First-principles data

Pd2Si in P-62m / r²SCAN / resistivity rise at 300 K: 0.35 % per K / resistivity at 77 K: 4.5 μΩ cm / resistivity of 8nm wire along best of three axes at 300 K: 35 μΩ cm / current weighted mean free path at 300 K: 9.1 nm / Drude lifetime at 300 K: 11 fs / electronic thermal conductivity by Wiedemann Franz at 300 K: 33 W/(m K)
CSnZr₂ MAX phase / PBEsol+SOC / superconducting gap: 0.14 meV / gap spread: 120 % / London penetration depth: 51 nm / coherence length: 590 nm / Sommerfeld coefficient with phonon enhancement: 6.5 mJ/(K² mol of formula units) / states of both spins at Fermi level: 0.47 per eV per atom
Ru-Pd-Al compound Ru₅PdAl₆ in Immm, #71 / r²SCAN / electron phonon coupling lambda: 0.28 / three lowest branches share of lambda: 14 % / superconducting temperature: 0.00 K / superconducting temperature anisotropic: 0.00 K / Sommerfeld coefficient with phonon enhancement: 23 mJ/(K² mol of formula units) / states of both spins at Fermi level: 0.64 per eV per atom
Na3As in P63/mmc, electrons / r2SCAN+SOC (remark: The undoped crystal's own electrons and holes change the coefficient by 10 μV/K or more up to 10¹⁸ per cm³ at 900 K, and the second set's often at heavier doping and lower temperature too. Those values hang on the gap, and on giving electrons and holes the same relaxation time. r2SCAN usually makes a gap too narrow. HSE06 gives these bands a gap of 0.66 eV) / Seebeck coefficient at 300 K (doping 1e+18 per cm³): -209 μV/K / Seebeck coefficient at 300 K (doping 1e+19 per cm³): -72 μV/K / Seebeck coefficient at 300 K (doping 1e+20 per cm³): -22 μV/K
Lu2ZnO4 in C2/m, electrons / r2SCAN+SOC / Seebeck coefficient at 600 K (doping 1e+18 per cm³): -498 μV/K / Seebeck coefficient at 600 K (doping 1e+19 per cm³): -302 μV/K / Seebeck coefficient at 600 K (doping 1e+20 per cm³): -128 μV/K
RbPrS₂ (rubidium praseodymium sulfide) in R3̄m, #166, holes / r2SCAN+SOC / Seebeck coefficient at 900 K (doping 1e+18 per cm³): 773 μV/K / Seebeck coefficient at 900 K (doping 1e+19 per cm³): 575 μV/K / Seebeck coefficient at 900 K (doping 1e+20 per cm³): 381 μV/K / Seebeck coefficient at 900 K (doping 1e+21 per cm³): 212 μV/K
stannite Cu₂GeS₄Zn in I4̄2m, #121 / r2SCAN+SOC (remark: The undoped crystal's own electrons and holes change the coefficient by 10 μV/K or more up to 10¹⁹ per cm³ at 900 K, and the second set's often at heavier doping and lower temperature too. Those values hang on the gap, and on giving electrons and holes the same relaxation time. r2SCAN usually makes a gap too narrow. HSE06 gives these bands a gap of 1.64 eV) / undoped Seebeck coefficient with scattering by density of states (600 K): -628 μV/K / undoped Seebeck coefficient with scattering by density of states (900 K): -411 μV/K
BaTi₄O₉ (barium titanium oxide) in Pmmn, #59 / r²SCAN / highest phonon frequency: 948 cm-1 / highest longitudinal phonon frequency at gamma: 948 cm-1 / mean phonon frequency: 368 cm-1 / Debye temperature of the mean phonon frequency: 706 K / widest phonon gap: 0 cm-1 / zero point energy: 68.4 meV/atom
Mn2Te3O8 in C2/c, at 300 K / r2SCAN+U / lattice thermal conductivity: 1.9 W/(m K) / isotopically pure lattice thermal conductivity: 1.9 W/(m K) / lattice thermal conductivity in 100 nm grains: 1.5 W/(m K) / lattice thermal diffusivity: 0.92 mm²/s / isochoric heat capacity: 2.07 MJ/(m³ K) / heat capacity weighted anharmonic linewidth percent of frequency: 3.5
Na₃AuO₂ (sodium gold oxide) in P4₂/mnm, #136 / r²SCAN / theoretical least direct gap: 2.05 eV / theoretical band gap with spin-orbit coupling: 1.97 eV
S₂SiSr₂Te₂ in P2₁/m, #11 / r2SCAN+rVV10 / isochoric specific heat at 298 K: 0.308 J/(g K)
Ag2GaBO4 in I-4, holes / HSE06+SOC / Seebeck coefficient at 900 K (doping 1e+18 per cm³): 874 μV/K / Seebeck coefficient at 900 K (doping 1e+19 per cm³): 675 μV/K / Seebeck coefficient at 900 K (doping 1e+20 per cm³): 477 μV/K / Seebeck coefficient at 900 K (doping 1e+21 per cm³): 278 μV/K